First-principles data

intermetallic YbTc<sub>2</sub> [P6<sub>3</sub>/mmc]
functional: r2SCAN+U
total-energy difference between valence configurations (trivalent minus divalent): -0.61 eV per ion
(V<sub>divalent</sub> − V<sub>trivalent</sub>)/V<sub>divalent</sub>: 1.3 %